1. ScMn₂Si₂ (space group No. 139): r2SCAN n(Sc 3d) per atom summed over filled states 1.9, occupied Sc 3d band center relative to the Fermi level -2.08 eV, n(Mn 3d) per atom summed over filled states 5.9, occupied Mn 3d band center relative to the Fermi level -2.14 eV, n(Si 3p) per atom summed over filled states 3.2, occupied Si 3p band center relative to the Fermi level -3.53 eV
2. Y₂NiRuGa₄ (space group No. 38): r2SCAN unsigned quadrupole coupling constant (QCC) of Ru 30.7 MHz, max. NQR freq. (Ru) 8.52 MHz